Computed values

According to r2SCAN+rVV10, the (111) surface of BeCdAs4 (Pc) (remark: may be polar) has an E_surf of 0.7 J m-2. According to HSE06, GeTe (P63mc) has a computed energy gap of 0.4 eV. When GeTe (amorphous) is measured, the optical gap is 0.5 eV (300 K, photon energy where absorption coefficient is 100 cm-1, optical absorption). At the r2SCAN level, BaWO3F2 (P2_1, monoclinic) (remark: without LO-TO splitting) shows an ω_max(Γ) of 965 cm⁻¹. At the r2SCAN level, Sm3Ni2B2N3 (I4/mmm) shows a density of 8.20 g/cm³, an E_hull (compound itself excluded from the hull) of -5 meV atom⁻¹ and an electronic density of states at the Fermi level N(E_F) of 0.30 per eV per atom.